{"compound": "fluorinated wurtzite ZnO(10-10) with 11.9 F per nm²", "system": "surface Zn atom (bonded to 3 F and O, and to Cl of the adsorbate; 1.3 Å below the adsorbate-free surface's top heavy atom) beside reacted TaCl5 (split into Cl4Ta (on F, O and Zn) and Cl (on Zn)), coverage 0.75 × 10¹⁴ cm⁻²", "method": "r2SCAN+rVV10", "remark": "the surface is metastable, as it has a lower form; other products may be lower", "length of the shortest zinc–fluorine bond [Å]": 1.93, "maximum Zn–F bond length [Å]": 2.12, "Zn-O bond distance [Å]": 2.04, "zinc–chlorine bond distance to the adsorbate [Å]": 2.28}